{"formula": "ordered LiIn0.5Al0.5", "sg": "#216", "xc": "r2SCAN", "ratio of the second-greatest to the greatest of the three principal plasma energies": 1, "share of sunlight that a flat surface absorbs [%]": 41, "transmittance of daylight through a film 10 nm thick [%]": 10, "plasmonic quality −ε1/ε2 at 250 nm": 2.54, "reflectance at 250 nm [%]": 79, "contrast of the reflectance between polarisations at 250 nm [points]": 0}
{"formula": "ordered Ga0.25Al0.75As", "sg": "#215", "xc": "HSE06", "calculated least direct gap [eV]": 2.07, "density [g/cm³]": 4.08, "energy above competing phases [meV/atom]": 3, "measured": "Ga0.25Al0.75As (alloy, F-43m): smallest direct gap = 2.42 eV (300 K, Schottky barrier photoresponse)"}
{"formula": "Ni4MnO5", "sg": "I4/m", "xc": "r2SCAN+U", "volume [Å³ per atom]": 9.5}
{"formula": "FeW4B4", "sg": "#12", "xc": "Meep, on r2SCAN", "contrast of the mask's dense lines [%]": 95.6, "mask's difference in best focus between two pitches [nm]": 5.4}